* reaction Ru(C6H6)(tmm)* → Ru(tmm)* + C6H6* on Ru(0001) precovered with 10.1 H per nm², 1.59 nm² cell, tmm: trimethylenemethane: RPBE//rev-vdW-DF2 (remark: the search may have missed a lower arrangement of the layer; any barrier to entering the layer is left out; DFT didn't follow the whole path) transition-state energy relative to the gas-phase reactant 1.35 eV
* the reaction N2H4* → NH2NH* + H* on Mo(321) precovered with 12.6 NH per nm², 1.11 nm² cell: r2SCAN+rVV10//rev-vdW-DF2 (remark: the same calculation in rev-vdW-DF2 missed its lab check on clean surfaces' barriers; any barrier to entering the layer is left out) transition-state energy relative to the gas-phase reactant -0.66 eV
* reaction Rh(C2H4)2(acac)* → Rh(C2H4)2* + acac* on Rh(111) precovered with 5.7 NH per nm², 1.57 nm² cell, acac: acetylacetonate: rev-vdW-DF2 (remark: this method missed its lab check on clean surfaces' barriers; the barrier may be far too high, as the path may not begin at the reactant's lowest pose; any barrier to entering the layer is left out) transition-state energy relative to the gas-phase reactant -0.18 eV
* CH$_3$CH$_2$OH* → CH$_3$CH$_2$O* + H* on Ir(111) with 2.5 nm⁻² of preadsorbed N,N'-dimethylacetamidinate, 1.61 nm² cell, Me-amd: N,N'-dimethylacetamidinate: r2SCAN+rVV10//rev-vdW-DF2 (remark: the same calculation in rev-vdW-DF2 missed its lab check on clean surfaces' barriers; any barrier to entering the layer is left out) transition-state energy relative to the gas-phase reactant -0.25 eV